DFT results

Crystal	Case	Functional	Remark	Result
β-Si₃N₄	vacancy-titanium pair (V_N–Ti_Si), at the N site with 3 Si neighbors (average distance 1.74 Å), spin moment 0 μB in the -1 charge state and 1 μB in the -2 charge state, with the -1 charge state in a metastable structure	HSE06	such energies were too low in their lab check	vertical emission energy if radiative (electron capture at charge -1) 1.41 eV; vertical photoionization energy (electron release from charge -2) 2.62 eV; vertical emission energy if radiative (hole capture at charge -2) 3.14 eV; vertical photoionization energy (hole release from charge -1) 4.36 eV
atomic P adsorbate on the Mo₅Si₃(110) surface with Si termination	-	optB88-vdW//rev-vdW-DF2	the same calculation in rev-vdW-DF2 missed its lab check	formation energy (against PH3(g) and H2(g)) -1.30 eV
a-HfO₂ (6.7 OH/nm²)	C atom (bonded to O and 3 C) of intact adsorbed tBuOH, coverage = 0.84/nm2	HSE06 ΔSCF on r2SCAN+rVV10 geometries	not checked against measurements; one small patch, and a learned potential made the glass	core-level C 1s binding-energy shift (relative to C bonded to O and 3 C in gaseous tBuOH) -0.28 eV
amorphous 1:1:2 indium-gallium-zinc oxide	O atom (bonded to 1 In and 2 Ga; 2.95 Å from the defect) at an O vacancy holding one H (charge +1; as H on metal; the missing O was bonded to 1 Ga and 2 Zn; nearest metals Ga at 1.9 Å, Zn at 1.9 Å, Zn at 2.5 Å, Ga at 3.3 Å and Zn at 3.4 Å)	r2SCAN	not checked against measurements; a learned potential made the glass; without the cell's charged background, about 0.2 eV higher per unit of positive charge; with the core hole its sign may differ	initial-state O 1s binding-energy shift (relative to its element's mean in the defect-free film) 0.67 eV; initial-state O 1s binding-energy shift (relative to the same atom without the defect) 0.15 eV